ClF3 on the siloxane-terminated α-quartz SiO2(0001) surface, coverage 0.70 per nm², intact by HSE06-D3//r2SCAN+rVV10 (remark: not checked against measurements) → electronic adsorption energy ΔE_ads, exothermic negative -0.29 eV
SiH4 adsorbed on fluorinated monoclinic HfO2(-111), with 18.3 F per nm², coverage 0.76 per nm², intact by r2SCAN+rVV10 (remark: not checked against measurements; the surface is metastable, as it has a lower form) → electronic adsorption energy ΔE_ads, exothermic negative -0.31 eV
Al(NMe2)3 adsorbed on amorphous Al2O3 with 7.2 OH per nm², coverage 0.90 per nm², intact by HSE06-D3//r2SCAN+rVV10 (remark: not checked against measurements; one small patch, and a learned potential made the glass; counts from the monomer, though the vapour can be largely dimers; the surface is metastable, as it has a lower form; at best metastable, as a reacted form is lower in r2SCAN+rVV10; a bond of the surface opens) → electronic adsorption energy ΔE_ads, exothermic negative -2.45 eV
tBuNH2 adsorbed on bare Ru(0001), coverage 0.99 per nm², intact by rev-vdW-DF2 (remark: the same calculation in r2SCAN+rVV10 missed its lab check) → electronic adsorption energy ΔE_ads, exothermic negative -1.44 eV
benzotriazole adsorbed on bare β-Mo2N(001), coverage 0.69 per nm², intact by r2SCAN+rVV10 (remark: this method missed its lab check; the surface is metastable, as it has a lower form) → electronic adsorption energy ΔE_ads, exothermic negative -3.20 eV
hexafluorobutadiene adsorbed on bare CoSi2(111), ending in a Si-Co-Si trilayer, coverage 0.91 per nm², intact by rev-vdW-DF2 (remark: not checked against measurements; at best metastable, as a reacted form is lower in r2SCAN+rVV10) → electronic adsorption energy ΔE_ads, exothermic negative -1.44 eV
NH3 on the hydroxylated (0001) surface of hexagonal La2O3 carrying 10.0 OH groups per nm², coverage 0.83 per nm², intact by HSE06-D3//r2SCAN+rVV10 (remark: not checked against measurements; one of several forms of this termination; the surface is metastable, as it has a lower form; a bond of the surface opens) → electronic adsorption energy ΔE_ads, exothermic negative -0.70 eV
Ru(EtCp)2 adsorbed on AlN(0001), with NH2 on three in four of the top Al atoms and NH3 on the rest, coverage 1.00 per nm², intact by RPBE-D3//r2SCAN+rVV10 (remark: not checked against measurements; the slab has an unscreened polarization field) → electronic adsorption energy ΔE_ads, exothermic negative -0.72 eV
hydroxylated wurtzite ZnO(10-10) with 3.0 terminal OH, 3.0 bridging OH and 3.0 H2O per nm², with CO adsorbed, coverage 0.75 per nm², intact by rev-vdW-DF2//r2SCAN+rVV10 (remark: not checked against measurements; at best metastable, as a reacted form is lower in r2SCAN+rVV10) → electronic adsorption energy ΔE_ads, exothermic negative -0.16 eV
NH3 adsorbed on a bare GaAs(110) slab, coverage 0.74 per nm², intact by ωB97M-V//r2SCAN+rVV10 (remark: the same calculation in r2SCAN+rVV10 missed its lab check) → electronic adsorption energy ΔE_ads, exothermic negative -1.34 eV
ZrCl4 on the clean rutile TiO2(110) surface, coverage 0.87 per nm², intact by rev-vdW-DF2//r2SCAN+rVV10 (remark: not checked against measurements; depends on the slab's thickness; at best metastable, as a reacted form is lower in r2SCAN+rVV10) → electronic adsorption energy ΔE_ads, exothermic negative -1.86 eV
adsorbed AlCl3 on the hydroxylated (-111) surface of monoclinic ZrO2, with 4.5 bridging OH groups per nm², coverage 0.75 per nm², intact by r2SCAN+rVV10 (remark: not checked against measurements; counts from the monomer, though the vapour can be largely dimers; a bond of the surface opens) → electronic adsorption energy ΔE_ads, exothermic negative -3.71 eV
AlH2(CH3) on the Al-terminated (001) surface of θ-phase CuAl2 by r2SCAN+rVV10//rev-vdW-DF2 (remark: the same calculation in rev-vdW-DF2 missed its lab check) → adsorbate binding energy (negative = attractive) -2.15 eV, E_form (ref. Al(s), CH4(g), H2(g)) -0.40 eV
HF adsorbed on the clean W(110) surface, coverage 0.88 per nm², intact by r2SCAN+rVV10 (remark: this method missed its lab check; at best metastable, as a reacted form is lower in r2SCAN+rVV10) → electronic adsorption energy ΔE_ads, exothermic negative -0.41 eV
adsorbed CO2 on Rh(111) with preadsorbed O at 9.9 atoms/nm², 1.01 nm² cell by r2SCAN+rVV10//rev-vdW-DF2 (remark: the same calculation in rev-vdW-DF2 missed its lab check on clean surfaces; the search may have missed a lower arrangement of the layer; the slab's lower magnetic state isn't used) → adsorbate binding energy (negative = attractive) -0.30 eV, change in adsorption energy relative to the clean surface (positive = weaker binding) -0.03 eV
O adatom on H-terminated Ge(100)-(2×1) (one H per dimer atom), coverage 0.78 per nm² by rev-vdW-DF2//r2SCAN+rVV10 (remark: not checked against measurements; at best metastable, as a reacted form is lower in r2SCAN+rVV10; a bond of the surface opens) → electronic adsorption energy ΔE_ads, exothermic negative -5.46 eV, ΔE_ads relative to ½ O2(g) -2.38 eV